Simulation summary

crystal & space group & case & method & remark & result & experiment \\
\hline
(11$\bar{2}$0) CoCu surface & P$\bar{6}$m2, No. 187 & 6.2 Å thin film & PBEsol & doubtful: it includes the strain energy of another functional's geometry & surface energy 2.67 J/m2 & - \\
In$_{2}$GaAl$_{2}$N$_{5}$ & R3m, No. 160 & oxygen-for-nitrogen substitution (O$_{\mathrm{N}}$) (next to 3 Ga and 1 In), on 1 of 15 sublattice sites & PBE & - & substitution energy -1.61 eV & - \\
MoS$_{2}$ & - & antimony-for-sulfur substitution (Sb$_{\mathrm{S}}$) in a sheet, 12.5% Sb substitution & PBEsol & - & net spin moment of the cell 1 μB; largest spin moment on one atom 0.132 μB & - \\
Hf$_{4}$AgZnAl$_{4}$Ga$_{2}$ & P$\bar{1}$, No. 2 & - & PET-OMAD-S (machine-learned potential) & - & bulk modulus 117 GPa & - \\
GeSiN$_{2}$O & Cm, No. 8 & fluorine-for-oxygen substitution (F$_{\mathrm{O}}$) (next to 2 Ge), on 1 of 6 sublattice sites & SevenNet-l3i5 (machine-learned potential) & - & substitution energy 0.61 eV & - \\
HfTiN$_{2}$ & P4/mmm, No. 123 & - & PBEsol & - & lattice constant a 3.096 Å; lattice constant c 4.368 Å & - \\
ZnO & Immm, No. 71 & with -1% equibiaxial strain applied parallel to (110) & PBE+D3(BJ) & - & calculated widest gap near the Fermi level 0.744 eV; calculated gap between filled and empty levels 0.744 eV & unstrained ZnO (adamantine, P63mc): band gap = 3.3 eV (300 K) \\
LiH & Fm-3m & (110) surface, 14.1 Å film & LDA & - & calculated band gap 2.66 eV & - \\
MgCd2ZnS4 & Pm & under -1.2% of biaxial strain in the (001) plane ({10-10} on the underlying hexagonal axes) & PBEsol & - & lattice constant a 6.464 Å; lattice constant b 3.950 Å; lattice constant c 7.045 Å & - \\
CdHgSe$_{2}$ & P$\bar{4}$m2, No. 115 & neutral mercury-on-cadmium antisite defect (Hg$_{\mathrm{Cd}}$), 32-atom simulation cell & vdW-DF-C09 & - & calculated gap between filled and empty levels 0.000 eV & - \\
(11$\bar{2}$0) RuNiGe$_{4}$ surface & R$\bar{3}$m, No. 166 & 8.1 Å thin film & PBEsol & - & density of states within about 0.2 eV of the Fermi level 0.540 states/eV per atom & - \\
Al$_{6}$As$_{5}$P & P31m, No. 157 & - & PBE & - & volume 23.0 Å³/atom & - \\